formula & symmetry & method & result \\
\hline
SrCe2S4 & I-42d & r2SCAN & cerium 5d occupation number per atom 1.7; cerium 4f occupation number per atom 1.2; centre of gravity of the occupied Ce 4f states with respect to the top of the valence band -0.25 eV; sulfur 3p occupation number per atom 4.8; centre of gravity of the occupied S 3p states with respect to the top of the valence band -3.01 eV \\
Rh$_{2}$Ca$_{3}$Sr$_{4}$ & C2/m, #12 & r2SCAN & rhodium 4d occupation number per atom 9.1; centroid of the occupied Rh 4d PDOS (E$_{F}$ = 0) -1.59 eV \\
BiPd$_{4}$Ba$_{2}$As$_{3}$ & P-4m2, #115 & r2SCAN & barium 5p occupation number per atom 6.0; centroid of the occupied Ba 5p PDOS (E$_{F}$ = 0) -13.35 eV; palladium 4d occupation number per atom 9.3; centroid of the occupied Pd 4d PDOS (E$_{F}$ = 0) -3.04 eV; bismuth 6s occupation number per atom 1.8; centroid of the occupied Bi 6s PDOS (E$_{F}$ = 0) -11.11 eV \\
Ag4ZnGa4 & I4/mmm & r2SCAN & gallium 4p occupation number per atom 2.3; centroid of the occupied Ga 4p PDOS (E$_{F}$ = 0) -4.12 eV \\
Hf7Pt3 & P63mc & r2SCAN & hafnium 5d occupation number per atom 3.0; centroid of the occupied Hf 5d PDOS (E$_{F}$ = 0) -2.06 eV; platinum 5d occupation number per atom 8.7; centroid of the occupied Pt 5d PDOS (E$_{F}$ = 0) -4.49 eV \\
C$_{8}$H$_{9}$NS & P2$_{1}$/c, #14 & r2SCAN+rVV10 & carbon 2p occupation number per atom 2.8; centre of gravity of the occupied C 2p states with respect to the top of the valence band -4.84 eV; hydrogen 1s occupation number per atom 0.6; centre of gravity of the occupied H 1s states with respect to the top of the valence band -5.84 eV; nitrogen 2p occupation number per atom 3.9; centre of gravity of the occupied N 2p states with respect to the top of the valence band -6.46 eV \\
Ca$_{10}$Si$_{3}$O$_{24}$S$_{3}$F$_{2}$ & P-6, #174 & r2SCAN & fluorine 2p occupation number per atom 5.8; centre of gravity of the occupied F 2p states with respect to the top of the valence band -3.44 eV \\
TiScLi$_{2}$S$_{4}$ & P2/m, #10 & r2SCAN & scandium 3d occupation number per atom 1.7; titanium 3d occupation number per atom 2.6; centroid of the occupied Ti 3d PDOS (E$_{F}$ = 0) -3.04 eV; sulfur 3p occupation number per atom 4.9; centroid of the occupied S 3p PDOS (E$_{F}$ = 0) -3.84 eV \\
GaAgCa$_{2}$N & P2$_{1}$/m, #11 & r2SCAN & nitrogen 2p occupation number per atom 4.7; centroid of the occupied N 2p PDOS (E$_{F}$ = 0) -3.05 eV \\
Cs3Li2NpBr9 & P-3m1 & r2SCAN+U & cesium 5p occupation number per atom 6.0; centre of gravity of the occupied Cs 5p states with respect to the top of the valence band -6.87 eV; neptunium 6d occupation number per atom 2.3; neptunium 5f occupation number per atom 3.8; centre of gravity of the occupied Np 5f states with respect to the top of the valence band -1.43 eV; bromine 4p occupation number per atom 5.5 \\
La5ZnGa2 & I4/mcm & r2SCAN & lanthanum 5d occupation number per atom 2.3; centroid of the occupied La 5d PDOS (E$_{F}$ = 0) -1.20 eV; lanthanum 4f occupation number per atom 0.1; centroid of the occupied La 4f PDOS (E$_{F}$ = 0) -0.77 eV; zinc 3d occupation number per atom 9.9; centroid of the occupied Zn 3d PDOS (E$_{F}$ = 0) -6.85 eV \\
PdGe$_{12}$Si$_{16}$P$_{3}$ & P1, #1 & r2SCAN & palladium 4d occupation number per atom 9.2; centroid of the occupied Pd 4d PDOS (E$_{F}$ = 0) -3.80 eV; germanium 4s occupation number per atom 1.3; centroid of the occupied Ge 4s PDOS (E$_{F}$ = 0) -9.87 eV; germanium 4p occupation number per atom 2.7; centroid of the occupied Ge 4p PDOS (E$_{F}$ = 0) -4.37 eV \\
PtFeSb$_{4}$ & P2/m, #10 & r2SCAN & iron 3d occupation number per atom 7.0; centroid of the occupied Fe 3d PDOS (E$_{F}$ = 0) -2.00 eV; platinum 5d occupation number per atom 9.0; centroid of the occupied Pt 5d PDOS (E$_{F}$ = 0) -4.04 eV; antimony 5s occupation number per atom 1.7; centroid of the occupied Sb 5s PDOS (E$_{F}$ = 0) -9.45 eV \\
BaScTe3 & Pnma & r2SCAN+rVV10 & barium 5p occupation number per atom 6.0; centroid of the occupied Ba 5p PDOS (E$_{F}$ = 0) -12.76 eV; scandium 3d occupation number per atom 1.7; tellurium 5s occupation number per atom 1.8; centroid of the occupied Te 5s PDOS (E$_{F}$ = 0) -10.11 eV; tellurium 5p occupation number per atom 4.8 \\
ScZrCoRu & F-43m & r2SCAN & ruthenium 4d occupation number per atom 7.5; centroid of the occupied Ru 4d PDOS (E$_{F}$ = 0) -2.38 eV \\
Sc$_{2}$HI$_{3}$ & C2/m, #12 & r2SCAN+rVV10 & scandium 3d occupation number per atom 1.9; centroid of the occupied Sc 3d PDOS (E$_{F}$ = 0) -3.08 eV; hydrogen 1s occupation number per atom 1.3; centroid of the occupied H 1s PDOS (E$_{F}$ = 0) -6.32 eV; iodine 5p occupation number per atom 5.3; centroid of the occupied I 5p PDOS (E$_{F}$ = 0) -4.44 eV \\
BiLa$_{2}$Te & R-3m, #166 & r2SCAN+rVV10 & lanthanum 5d occupation number per atom 2.1; lanthanum 4f occupation number per atom 0.2; centroid of the occupied La 4f PDOS (E$_{F}$ = 0) -1.92 eV; bismuth 6s occupation number per atom 1.6; centroid of the occupied Bi 6s PDOS (E$_{F}$ = 0) -10.90 eV; bismuth 6p occupation number per atom 3.7 \\
Sn$_{3}$Rh$_{4}$MgY$_{2}$ & P-4m2, #115 & r2SCAN & yttrium 4d occupation number per atom 1.9; centroid of the occupied Y 4d PDOS (E$_{F}$ = 0) -2.37 eV; rhodium 4d occupation number per atom 8.5; centroid of the occupied Rh 4d PDOS (E$_{F}$ = 0) -2.40 eV; tin 5s occupation number per atom 1.4; centroid of the occupied Sn 5s PDOS (E$_{F}$ = 0) -8.15 eV \\
Sn$_{2}$H$_{3}$CPO$_{3}$Cl$_{2}$ & P-1, #2 & r2SCAN+rVV10 & tin 5s occupation number per atom 1.8; centre of gravity of the occupied Sn 5s states with respect to the top of the valence band -3.66 eV; tin 5p occupation number per atom 1.1; centre of gravity of the occupied Sn 5p states with respect to the top of the valence band -2.84 eV; hydrogen 1s occupation number per atom 0.6; centre of gravity of the occupied H 1s states with respect to the top of the valence band -4.81 eV \\
SnCu$_{2}$BaSeS$_{3}$ & P1, #1 & r2SCAN+rVV10 & barium 5p occupation number per atom 6.0; centre of gravity of the occupied Ba 5p states with respect to the top of the valence band -12.89 eV; copper 3d occupation number per atom 9.7; centre of gravity of the occupied Cu 3d states with respect to the top of the valence band -1.75 eV; tin 5s occupation number per atom 1.2; centre of gravity of the occupied Sn 5s states with respect to the top of the valence band -8.75 eV \\
Sn$_{3}$Pt$_{2}$Sr$_{3}$ & Cmcm, #63 & r2SCAN & platinum 5d occupation number per atom 9.2; centroid of the occupied Pt 5d PDOS (E$_{F}$ = 0) -3.13 eV; tin 5s occupation number per atom 1.6; centroid of the occupied Sn 5s PDOS (E$_{F}$ = 0) -7.24 eV; tin 5p occupation number per atom 3.3; centroid of the occupied Sn 5p PDOS (E$_{F}$ = 0) -2.22 eV \\
AuAsTe2 & P4/mmm & r2SCAN+rVV10 & gold 5d occupation number per atom 9.6; centroid of the occupied Au 5d PDOS (E$_{F}$ = 0) -4.53 eV; arsenic 4s occupation number per atom 1.9; centroid of the occupied As 4s PDOS (E$_{F}$ = 0) -10.90 eV; arsenic 4p occupation number per atom 3.3; centroid of the occupied As 4p PDOS (E$_{F}$ = 0) -3.73 eV \\
BaAg2SiO4 & I222 & r2SCAN & silver 4d occupation number per atom 9.8; centre of gravity of the occupied Ag 4d states with respect to the top of the valence band -2.95 eV; barium 5p occupation number per atom 5.9; centre of gravity of the occupied Ba 5p states with respect to the top of the valence band -12.33 eV; silicon 3p occupation number per atom 0.9; centre of gravity of the occupied Si 3p states with respect to the top of the valence band -5.24 eV \\
C$_{4}$H$_{8}$F$_{2}$O$_{6}$Pb$_{2}$S$_{2}$ & C2/c, #15 & r2SCAN+rVV10 & fluorine 2p occupation number per atom 5.6; centre of gravity of the occupied F 2p states with respect to the top of the valence band -3.00 eV \\
Al$_{2}$Pd$_{9}$Ta & P4/mmm, #123 & r2SCAN & tantalum 5d occupation number per atom 3.6; centroid of the occupied Ta 5d PDOS (E$_{F}$ = 0) -3.41 eV; palladium 4d occupation number per atom 9.3; centroid of the occupied Pd 4d PDOS (E$_{F}$ = 0) -3.03 eV; aluminum 3p occupation number per atom 1.9; centroid of the occupied Al 3p PDOS (E$_{F}$ = 0) -3.85 eV \\
Fe$_{7}$CoSr$_{8}$O$_{24}$ & Pm-3m, #221 & r2SCAN+U & cobalt 3d occupation number per atom 6.7; centroid of the occupied Co 3d PDOS (E$_{F}$ = 0) -5.29 eV; iron 3d occupation number per atom 5.6; centroid of the occupied Fe 3d PDOS (E$_{F}$ = 0) -6.05 eV; oxygen 2p occupation number per atom 5.1; centroid of the occupied O 2p PDOS (E$_{F}$ = 0) -2.60 eV \\
Ga$_{2}$Pd$_{9}$Sr & I4$_{1}$/amd, #141 & r2SCAN & palladium 4d occupation number per atom 9.4; centroid of the occupied Pd 4d PDOS (E$_{F}$ = 0) -2.62 eV; gallium 4s occupation number per atom 1.2; centroid of the occupied Ga 4s PDOS (E$_{F}$ = 0) -7.18 eV; gallium 4p occupation number per atom 2.0; centroid of the occupied Ga 4p PDOS (E$_{F}$ = 0) -3.80 eV \\
Fe4Ru8Ga3Ge & R-3m & r2SCAN & gallium 4p occupation number per atom 2.3; centroid of the occupied Ga 4p PDOS (E$_{F}$ = 0) -3.88 eV; germanium 4s occupation number per atom 1.3; centroid of the occupied Ge 4s PDOS (E$_{F}$ = 0) -9.99 eV; germanium 4p occupation number per atom 2.8; centroid of the occupied Ge 4p PDOS (E$_{F}$ = 0) -4.63 eV \\
VAgP$_{2}$O$_{7}$ & P2$_{1}$/c, #14 & r2SCAN+U & oxygen 2p occupation number per atom 5.0; centre of gravity of the occupied O 2p states with respect to the top of the valence band -4.71 eV \\
EuSnP$_{2}$O$_{8}$ & C2/m, #12 & r2SCAN & europium 5d occupation number per atom 0.6; centroid of the occupied Eu 5d PDOS (E$_{F}$ = 0) -7.25 eV; europium 4f occupation number per atom 6.7; centroid of the occupied Eu 4f PDOS (E$_{F}$ = 0) -0.11 eV; tin 5s occupation number per atom 0.6; centroid of the occupied Sn 5s PDOS (E$_{F}$ = 0) -12.54 eV \\
C18H22N2O4 & P-1 & r2SCAN+rVV10 & carbon 2p occupation number per atom 2.8; centre of gravity of the occupied C 2p states with respect to the top of the valence band -4.33 eV; hydrogen 1s occupation number per atom 0.7; centre of gravity of the occupied H 1s states with respect to the top of the valence band -4.90 eV; oxygen 2p occupation number per atom 4.7; centre of gravity of the occupied O 2p states with respect to the top of the valence band -2.99 eV \\
hexagonal Co$_{7}$La$_{2}$ & - & r2SCAN & lanthanum 5d occupation number per atom 2.6; centroid of the occupied La 5d PDOS (E$_{F}$ = 0) -2.69 eV; lanthanum 4f occupation number per atom 0.2; centroid of the occupied La 4f PDOS (E$_{F}$ = 0) -1.80 eV; cobalt 3d occupation number per atom 7.8; centroid of the occupied Co 3d PDOS (E$_{F}$ = 0) -2.50 eV \\